- orthorhombic TmZr<sub>2</sub>Pb (Cmcm, no. 63): linear response in r²SCAN EPC constant λ calculated with r2SCAN 0.20
- tetragonal Na<sub>2</sub>PdH<sub>2</sub> (I4/mmm, no. 139): r²SCAN phonon-limited resistivity at 300 K along the most conductive direction (r2SCAN, with any spin-orbit correction) 27.43 μΩ-cm
- hexagonal Zr<sub>2</sub>AlN (P6<sub>3</sub>/mmc, no. 194): anisotropic Eliashberg theory in r²SCAN T<sub>c</sub> (anisotropic Eliashberg, r2SCAN, any SOC correction included) 0.4 K
- tetragonal ordered Mg<sub>0.5</sub>Zn<sub>0.5</sub>S (P-4m2, no. 115): r²SCAN+rVV10 maximum acousto-optical figure of merit n⁶p²/(ρv³) for longitudinal sound waves 0.65 10⁻¹⁵ s³/kg, highest value of the Brillouin figure n⁷p²/(ρv) 52.1 10⁻⁹ m² s/kg, pressure dependence of the mean index of refraction d⟨n⟩/dP 1.17 10⁻³ per GPa, stress-optical constant C<sub>max</sub> 14.2 per TPa
- SrPd (Pm-3m), spin-orbit: if heavy: r²SCAN logarithmic moment ω<sub>log</sub> of the Eliashberg spectral function at the r2SCAN level, after any spin-orbit correction 7.8 meV, λ⟨ω²⟩ 14.3 meV²
- kesterite Ag2ZnGeS4 (I-4): HSE06 calculated smallest direct band-gap energy E<sub>g</sub>,dir 2.19 eV; vs experimental value: Ag2ZnGeS4 (tetragonal, I-42m): band gap 2.5 eV
- orthorhombic ordered ZnTe<sub>0.25</sub>S<sub>0.75</sub> (Pmn2<sub>1</sub>, no. 31): HSEsol magnetization M 0.00 Bohr magnetons per atom
- rhombohedral CdZnSeS (R3m, no. 160): HSE06+D3 ΔE<sub>f</sub> -0.79 eV/atom
- rhombohedral Ba<sub>3</sub>Tm<sub>4</sub>O<sub>9</sub> (R32, no. 155): r²SCAN bulk modulus B<sub>0</sub> 118 GPa
- Na2PdO2 (Immm): strained cells' stresses (r²SCAN+rVV10) longitudinal elastic constant supplied to AMSET 116 GPa
- monoclinic Cu<sub>2</sub>MgGeSeS<sub>3</sub> (Cm, no. 8): r²SCAN bulk modulus B<sub>0</sub> 73 GPa
- cubic ordered In<sub>0.25</sub>Al<sub>0.75</sub>As (P-43m, no. 215): Meep, on r²SCAN with the gap of HSE06 wire-grid polarizer extinction ratio at 365 nm 17.6 dB, optical transmission through the wire-grid polarizer (WGP) at 365 nm 70 %
- tetragonal CdIn<sub>2</sub>SnAs<sub>4</sub> (I-42m, no. 121): r²SCAN+rVV10 visible light transmittance of a film 10 nm thick 33 %, −ε′/ε″ (1550 nm) 0.00, reflectivity R(λ = 1550 nm) 33 %, 1550 nm reflectivity contrast between light polarizations 0 points
- tetragonal Sr<sub>2</sub>SiO<sub>3</sub>Cl<sub>2</sub> (I4/m, no. 87): r²SCAN ρ 3.58 g/cm^3, energy above the lowest-energy combination of other phases -15 meV per atom, E<sub>coh</sub> 5.55 eV/atom
- monoclinic Hg<sub>2</sub>WO<sub>4</sub> (C2/c, no. 15): r²SCAN's bands fitted to HSE06's (with spin-orbit coupling) band-gap energy of the bands employed, from HSE06 with spin-orbit coupling (SOC) 2.76 eV
- hexagonal BaGa<sub>2</sub>O<sub>4</sub> (P6<sub>3</sub>, no. 173): r²SCAN ρ 5.15 g/cm^3, energy above the lowest-energy combination of other phases 6 meV per atom, E<sub>coh</sub> 5.17 eV/atom
- tetragonal MgHfPd (P4/nmm, no. 129): r²SCAN, from the Fermi surface mean plasma frequency 5.12 eV
- orthorhombic PtGe<sub>2</sub> (Pnnm, no. 58): LDA bulk modulus B<sub>0</sub> 140 GPa
- orthorhombic MgVO<sub>3</sub> (Cmcm, no. 63), temperature: 300, mass of: O, mass: 64.0: Boltzmann equation in r²SCAN+U, with O's mass set to 64 mean relative phonon linewidth at 300 K (BTE, r2SCAN+U, one element's mass changed) 1.47 %, κ<sub>C</sub>/(κ<sub>P</sub> + κ<sub>C</sub>) at T = 300 K (phonon BTE, r2SCAN+U, mass substitution on one element) 2.51 %, four-phonon scattering fraction for heat-carrying phonons at 300 K (BTE, r2SCAN+U, one element's mass changed) 25.0 %, mean free path above which phonons carry half of the heat at 300 K (Boltzmann transport equation, r²SCAN+U, altered mass for one element) 15.5 nm
- orthorhombic BrF<sub>5</sub> (Cmc2<sub>1</sub>, no. 36): HSE06+D3 ΔE<sub>f</sub> -0.91 eV/atom
- orthorhombic Cd<sub>3</sub>SeS<sub>2</sub> (Cmc2<sub>1</sub>, no. 36): r²SCAN+rVV10 bulk modulus B<sub>0</sub> 60 GPa
- monoclinic YCr<sub>2</sub>AsO<sub>8</sub> (Cm, no. 8), gap: own, wavelength: 365, period: 100, width: 30, height: 150: r²SCAN+U, with independent particles refractive index n of the film at 365 nm 2.60, extinction coefficient k of the film at 365 nm 0.48
- orthorhombic WMn<sub>2</sub>B<sub>4</sub> (Immm, no. 71): r²SCAN modulus of rigidity (G) 210 GPa, Young's modulus 503 GPa
- rhombohedral BiScS<sub>3</sub> (R3c, no. 161): r²SCAN+rVV10 volume 23.7 Å^3/atom
- monoclinic CuZnScTe<sub>3</sub> (C2/m, no. 12): an optimally tuned hybrid (PBE-based) tuned short-range exact-exchange admixture 32.7 %, second central moment of the Wannier function used in the tuning procedure 3.28 Å²
- rhombohedral MgHfO<sub>3</sub> (R-3, no. 148), wavelength: 213, thickness: 1200, diameter: 40, bias: 3, gap: HSE06, bands: semilocal: HSE06, with r²SCAN's spin-orbit correction calculated photodiode band gap 6.75 eV
- orthorhombic N<sub>2</sub>O (Pnma, no. 62): r²SCAN, with a whole hole cross-section σ at the first nitrogen K-edge NEXAFS peak with a full 1s hole 4.557 Mb, full-core-hole first-peak position in N 1s XAS 401.05 eV, first inflection point of the N K-edge with a full core hole 400.7 eV, N K-edge XANES main peak position with a full core hole 404.3 eV
- orthorhombic LiCd<sub>2</sub>InSe<sub>4</sub> (Pmn2<sub>1</sub>, no. 31): r²SCAN ΔE<sub>f</sub> -0.91 eV/atom
- orthorhombic As<sub>2</sub>Te<sub>3</sub> (Pnma, no. 62): HSE06+D3 calculated band gap E<sub>g</sub> 0.53 eV; vs experimental value: As2Te3 (monoclinic, C2/m): band gap 1.0 eV (0 K)
- Zr2Ge (I4/mcm), (001) surface: PBEsol WF 4.28 eV
- tetragonal Ca<sub>2</sub>CdN<sub>2</sub> (I4/mmm, no. 139): r²SCAN+rVV10 volume 16.9 Å^3/atom
- rock-salt LaSe (Fm-3m, no. 225): isotropic Eliashberg theory in r²SCAN superconducting T<sub>c</sub> within the isotropic approximation to Eliashberg theory 0.6 K; vs experimental value: superconducting temperature 1.02 K (NaCl type)